Simulation summary

Calculations on the reaction [C8H17S]* + HfCp(NMe2)3 → NMe2* + [C8H17S]Hf(C5H5)(NMe2)2 (HfCp(NMe2)3 = (cyclopentadienyl)tris(dimethylamido)hafnium) at a full inhibitor layer of 1-octanethiol (bound by OctSH + OH* → C8H17S* + H2O; 4.2 per nm²), less one molecule per cell, on amorphous HfO2 with 6.7 OH/nm² (supercell area 1.19 nm², p_gas = 10 Pa) with transition-state theory on optB88-vdW//r2SCAN+rVV10 (remark: not checked against measurements; from a constrained structure, not a true saddle; one patch of a glass that a learned potential made; the separated products may be too high; with estimated vibrations) yield a base-10 logarithm of the per-site net rate in s⁻¹ at 150 °C, assuming no competing reactions of -8.9, a base-10 logarithm of the per-site net rate in s⁻¹ at 250 °C, assuming no competing reactions of -8.6 and a base-10 logarithm of the per-site net rate in s⁻¹ at 350 °C, assuming no competing reactions of -8.3.
Calculations on the reaction [CHO2]* + Ru(tmm)(CO)3 → [CHO2]Ru(tmm)(CO)2* + CO (Ru(tmm)(CO)3 = tricarbonyl(trimethylenemethane)ruthenium) at a full inhibitor layer of HCOOH (bound by HCOOH → CHO2* + ½ H2; 6.7 per nm²), less one molecule per cell, on Cu(111) (clean surface) (supercell area 1.48 nm², p_gas = 10 Pa) with transition-state theory on r2SCAN+rVV10 (remark: not checked against measurements; with estimated vibrations) yield a base-10 logarithm of the per-site net rate in s⁻¹ at 150 °C, assuming no competing reactions of -11.2, a base-10 logarithm of the per-site net rate in s⁻¹ at 250 °C, assuming no competing reactions of -9.1 and a base-10 logarithm of the per-site net rate in s⁻¹ at 350 °C, assuming no competing reactions of -7.8.
With transition-state theory on r2SCAN+rVV10, we obtain for the reaction HfCl4 → HfCl3* + Cl* at a full inhibitor layer of CF3C2H4SH (bound by CF3C2H4SH → C3H4SF3* + ½ H2; 5.7 per nm²) on bare Ru(0001) (1.57 nm² cell, gas at 10 Pa) (remark: not checked against measurements; an inhibitor lifts off the surface, over an unknown barrier; from a constrained structure, not a true saddle; includes a rearrangement of the surface; the final products' energy is unknown; the inhibitors move aside, over an unknown barrier; the top may be a constrained point on the way into the layer; with estimated vibrations) a base-10 logarithm of the per-site net rate in s⁻¹ at 150 °C, assuming no competing reactions of -33.5, a base-10 logarithm of the per-site net rate in s⁻¹ at 250 °C, assuming no competing reactions of -27.2 and a base-10 logarithm of the per-site net rate in s⁻¹ at 350 °C, assuming no competing reactions of -22.8.
Calculations on the reaction [CH3O3S]* + Mo(CO)6 → [CH3O3S]Mo(CO)5* + CO at a full inhibitor layer of methanesulfonic acid (bound by MeSO3H → CH3SO3* + ½ H2; 5.6 per nm²) on bare TiN(100) (1.78 nm² cell, gas at 10 Pa) with transition-state theory on rev-vdW-DF2//r2SCAN+rVV10 (remark: not checked against measurements; with estimated vibrations) yield a base-10 logarithm of the per-site net rate in s⁻¹ at 150 °C, assuming no competing reactions of -16.9, a base-10 logarithm of the per-site net rate in s⁻¹ at 250 °C, assuming no competing reactions of -14.0 and a base-10 logarithm of the per-site net rate in s⁻¹ at 350 °C, assuming no competing reactions of -12.1.
With transition-state theory on optB88-vdW//r2SCAN+rVV10, we obtain for the reaction O-H* + Ru(EtCp)2 → O-Ru(EtCp)* + EtCpH (Ru(EtCp)2 = bis(ethylcyclopentadienyl)ruthenium) at a full inhibitor layer of benzotriazole (bound by benzotriazole + OH* → C6H4N3* + H2O; 2.1 per nm²), less one molecule per cell, on amorphous SiO2 with 4.1 OH per nm² (1.45 nm² cell, gas at 10 Pa) (remark: not checked against measurements; one patch of a glass that a learned potential made; the reference layer relaxed to a lower form; the slab has a lower form; with estimated vibrations) a base-10 logarithm of the per-site net rate in s⁻¹ at 150 °C, assuming no competing reactions of -10.0, a base-10 logarithm of the per-site net rate in s⁻¹ at 250 °C, assuming no competing reactions of -7.3 and a base-10 logarithm of the per-site net rate in s⁻¹ at 350 °C, assuming no competing reactions of -5.5.
With transition-state theory on optB88-vdW//r2SCAN+rVV10, we obtain for the reaction Ge-H* + Si3H8 → Ge-SiH3* + SiH3(SiH3) on H-covered Si0.5Ge0.5(100)-(2×1) in which both atoms of every dimer carry one H each (supercell area 1.22 nm², p_gas = 10 Pa) (remark: r2SCAN+rVV10 missed its lab check on sticking probabilities; one random arrangement of the alloy; with estimated vibrations) a base-10 logarithm of the per-site net rate in s⁻¹ at 150 °C, assuming no competing reactions of -19.6, a base-10 logarithm of the per-site net rate in s⁻¹ at 250 °C, assuming no competing reactions of -16.1, a base-10 logarithm of the per-site net rate in s⁻¹ at 350 °C, assuming no competing reactions of -13.6 and a base-10 logarithm of the per-site net rate in s⁻¹ at 450 °C, assuming no competing reactions of -11.8.
Calculations on the reaction MoCl5 → MoCl4* + Cl* at a full inhibitor layer of aniline (bound by aniline + OH* → C6H6N* + H2O; 4.9 per nm²), less one molecule per cell, on hydroxylated (0001) face of hexagonal wurtzite ZnO with OH in bridging positions at 5.6 groups per nm² (supercell area 1.44 nm², p_gas = 10 Pa) with transition-state theory on HSE06-D3(BJ)//r2SCAN+rVV10 (remark: not checked against measurements; from a constrained structure, not a true saddle; in the adsorbed product the ligand only bridges to the surface; its electronic state is in doubt; other bonds change too; the adsorbed precursor is ionized, so this holds only at about one per cell; the inhibitors move aside, over an unknown barrier; the polar slab has an unscreened field; the product can fall back, so it assumes a further step that takes 1 s; the top may be a constrained point on the way into the layer; the top of the way in, as none of the reaction's own was located; with estimated vibrations) yield a base-10 logarithm of the per-site net rate in s⁻¹ at 250 °C, assuming no competing reactions of 0.5, a base-10 logarithm of the per-site net rate in s⁻¹ at 400 °C, assuming no competing reactions of -2.9 and a base-10 logarithm of the per-site net rate in s⁻¹ at 550 °C, assuming no competing reactions of -5.1.
Calculations on the reaction Si2H6 → SiH2(SiH3)* + H* (with one of the surface's OH pulled off it and onto the Si, so that the unit has no bond to the surface) on amorphous Al2O3 with 7.2 OH/nm² (supercell area 1.11 nm², p_gas = 10 Pa) with transition-state theory on r2SCAN+rVV10 (remark: this method missed its lab check on sticking probabilities; a lower path may exist; a product has no bond to the surface, and might desorb; includes a surface proton's move; one patch of a glass that a learned potential made; the product can fall back, so it assumes a further step that takes 1 s; the saddle may be that of another motion; the slab has a lower form; with estimated vibrations) yield a base-10 logarithm of the per-site net rate in s⁻¹ at 150 °C, assuming no competing reactions of -10.2, a base-10 logarithm of the per-site net rate in s⁻¹ at 250 °C, assuming no competing reactions of -10.8, a base-10 logarithm of the per-site net rate in s⁻¹ at 350 °C, assuming no competing reactions of -11.2 and a base-10 logarithm of the per-site net rate in s⁻¹ at 450 °C, assuming no competing reactions of -11.5.
Calculations on the reaction Hf(NMe2)4 → C8H23HfN4* + H* (by C-H scission; Hf(NMe2)4 = tetrakis(dimethylamido)hafnium) at a full inhibitor layer of (dimethylamino)dimethyl(octyl)silane (bound by SiMe2(nOct)(NMe2) → SiC11H26N* + CH3*; 1.3 per nm²), less one molecule per cell, on W(110) (clean surface) (supercell area 1.48 nm², p_gas = 10 Pa) with transition-state theory on rev-vdW-DF2//r2SCAN+rVV10 (remark: not checked against measurements; with estimated vibrations) yield a base-10 logarithm of the per-site net rate in s⁻¹ at 150 °C, assuming no competing reactions of -0.1, a base-10 logarithm of the per-site net rate in s⁻¹ at 250 °C, assuming no competing reactions of -1.4 and a base-10 logarithm of the per-site net rate in s⁻¹ at 350 °C, assuming no competing reactions of -2.2.
Calculations on the reaction [C6H6N]* + Ru(EtCp)2 → EtCp* + [C6H6N]Ru(EtCp) (Ru(EtCp)2 = bis(ethylcyclopentadienyl)ruthenium) at a full inhibitor layer of aniline (bound by aniline + OH* → C6H6N* + H2O; 3.3 per nm²), less one molecule per cell, on hydroxylated hexagonal La2O3(0001), with 10.0 OH per nm² (1.20 nm² cell, gas at 10 Pa) with transition-state theory on r2SCAN+rVV10 (remark: not checked against measurements; from a constrained structure, not a true saddle; the constraint may raise the top; the slab has a lower form; the surface has many forms, and lower ones may exist; the true top may be higher; with estimated vibrations) yield a base-10 logarithm of the per-site net rate in s⁻¹ at 150 °C, assuming no competing reactions of -41.6, a base-10 logarithm of the per-site net rate in s⁻¹ at 250 °C, assuming no competing reactions of -33.9 and a base-10 logarithm of the per-site net rate in s⁻¹ at 350 °C, assuming no competing reactions of -28.7.
Calculations on the reaction Ru(tmm)(CO)3 → Ru(tmm)(CO)2* + CO* (Ru(tmm)(CO)3 = tricarbonyl(trimethylenemethane)ruthenium) on bare NiAl(110) (0.92 nm² cell, gas at 10 Pa) with transition-state theory on optB88-vdW//r2SCAN+rVV10 (remark: r2SCAN+rVV10 missed its lab check on sticking probabilities; a higher saddle may lie on the way; a lower path may exist; the adsorbed molecule has a nearly broken bond; the product can fall back, so it assumes a further step that takes 1 s; with estimated vibrations) yield a base-10 logarithm of the per-site net rate in s⁻¹ at 150 °C, assuming no competing reactions of 2.8, a base-10 logarithm of the per-site net rate in s⁻¹ at 250 °C, assuming no competing reactions of 1.9, a base-10 logarithm of the per-site net rate in s⁻¹ at 350 °C, assuming no competing reactions of 0.2 and a base-10 logarithm of the per-site net rate in s⁻¹ at 450 °C, assuming no competing reactions of -1.5.
Calculations on the reaction C6H6N* + H2 → aniline + H* at a full inhibitor layer of aniline (bound by aniline + OH* → C6H6N* + H2O; 2.7 per nm²) on Mo native oxide, modeled as a-MoO3 with 4.1 OH/nm² (supercell area 1.46 nm², p_gas = 10 Pa) with transition-state theory on HSE06-D3(BJ)//r2SCAN+rVV10 (remark: r2SCAN+rVV10 missed its lab check on layers' densities and losses; a lower path may exist; a structure isn't fully relaxed; one patch of a glass that a learned potential made) yield a base-10 logarithm of the per-site net rate in s⁻¹ at 150 °C, assuming no competing reactions of -21.0, a base-10 logarithm of the per-site net rate in s⁻¹ at 250 °C, assuming no competing reactions of -16.5, a base-10 logarithm of the per-site net rate in s⁻¹ at 350 °C, assuming no competing reactions of -13.4 and a base-10 logarithm of the per-site net rate in s⁻¹ at 450 °C, assuming no competing reactions of -11.2.